Simulation summary

compound	space group	system	method	remark	result
Pt$_{2}$Cu$_{13}$	P$\bar{1}$	(001) surface plane, 10.9 Å film	rev-vdW-DF2	-	density of states within about 0.2 eV of the Fermi energy 0.333 states/eV per atom
Al$_{2}$SnWO$_{8}$	Cm	neutral aluminum self-interstitial, 36-atom cell, from the pure elements	r2SCAN meta-GGA	doubtful: it includes the strain energy of another functional's geometry	formation energy E$_{f}$ -3.25 eV
KRuO$_{3}$	P2$_{1}$/c	-	r²SCAN+D3(BJ)-ATM	doubtful: it includes the strain energy of another functional's geometry	heat of formation -1.35 eV atom⁻¹
AgCu$_{7}$	P2/m	neutral copper monovacancy (site 1 of 5), 32-atom cell	HSE06 hybrid DFT	-	density of states within about 0.4 eV of the Fermi energy 0.219 states/eV per atom
MnPtGe	P$\bar{6}$m2	(11$\bar{2}$0) surface plane, 8.5 Å film	PBEsol+DMFT	-	largest lasting magnetic moment of any d shell in the paramagnetic regime 3.746 Bohr magnetons; maximum equal-time d-shell moment 3.866 Bohr magnetons
CaAg$_{2}$GaS$_{4}$	I$\bar{4}$2m	(100) surface plane, 6.8 Å film	HSE06 hybrid DFT	-	electron work function 6.76 eV
LuZnSn2	P4/nmm	(100) surface, 6.4 Å film	DFT-LDA	-	electron work function 4.50 eV
V$_{3}$Al	Cmmm	(010) surface plane, 6.4 Å film	r2SCAN meta-GGA	-	density of states within about 0.2 eV of the Fermi energy 0.940 states/eV per atom
Sb$_{4}$TeSe$_{3}$Br$_{4}$	P3m1	-	r²SCAN+D3(BJ)	-	bulk modulus B 21 GPa
MoPd12	Im-3	(001) surface, 11.0 Å film	TM	-	density of states within about 0.2 eV of the Fermi energy 1.114 states/eV per atom
Ca$_{2}$Rh$_{4}$AlSi$_{3}$	P$\bar{4}$m2	-	MVS	-	density of states within about 0.4 eV of the Fermi energy 0.411 states/eV per atom
Nb$_{5}$S$_{2}$	I4/mmm	-	GGA-PBEsol	-	lowest ω$_{opt}$(Γ) (< 0 if imaginary) 59.83 cm⁻¹